First-principles data

GaBAsSb [R3m] was studied in PET-OMat-S (machine-learned potential), where its lowest optical phonon at the zone centre (negative if imaginary) equals 30.54 cm⁻¹. FeCoPdNi [Pmmm] was studied in PBE, where its lowest optical phonon at the zone centre (negative if imaginary) equals 137.2 cm⁻¹. Within PET-OMAD-S (machine-learned potential), a sheet of ordered SnS0.5Se0.5 (uniaxial strain εxx = -1.2%, x ∥ shortest lattice vector) is found to have a lowest optical phonon at the zone centre (negative if imaginary) of -61.55 cm⁻¹. MgZn6O7 [Imm2] was studied in rigid-ion Morse (force field), where its lowest optical phonon at the zone centre (negative if imaginary) equals 51.37 cm⁻¹. C15 LaNi2 [Fd-3m] ((001) in-plane biaxial strain of -1.5%) was studied in PBE, where its lowest optical phonon at the zone centre (negative if imaginary) equals 96.29 cm⁻¹. ordered Cd0.5Zn0.5O [P3m1] (with the lattice vectors of MgZnO2) was studied in BLYP, where its lowest optical phonon at the zone centre (negative if imaginary) equals 29.83 cm⁻¹. Within PBE, Ti2CSn MAX phase is found to have a lowest optical phonon at the zone centre (negative if imaginary) of 67.17 cm⁻¹. Within PBE, wurtzite GaN [P63mc] (+1% biaxial strain in the (0001) plane) is found to have a lowest optical phonon at the zone centre (negative if imaginary) of 137.1 cm⁻¹, a mean electronic relative permittivity of 6.109 and a long-wavelength refractive index (mean over directions) of 2.472. Experiment gives unstrained GaN (P63mc) an electronic permittivity of 5.5. Experiment gives unstrained GaN (wurtzite, P63mc) a refractive index of 2.6 (at 360 nm, near band-gap wavelength). fluorite TiO2 [Fm-3m] was studied in PBE, where its lowest optical phonon at the zone centre (negative if imaginary) equals -84.80 cm⁻¹. CoNiSi4 [P4/mmm] (+2% uniaxial strain along [001]) was studied in PBE, where its lowest optical phonon at the zone centre (negative if imaginary) equals 177.6 cm⁻¹. Cd2TiSiO6 [Fm-3m] was studied in r²SCAN+D3(BJ), where its lowest optical phonon at the zone centre (negative if imaginary) equals -278.6 cm⁻¹. MoSiAs [P4/nmm] (on the lattice of NbSiAs) was studied in PBE, where its lowest optical phonon at the zone centre (negative if imaginary) equals 111.0 cm⁻¹.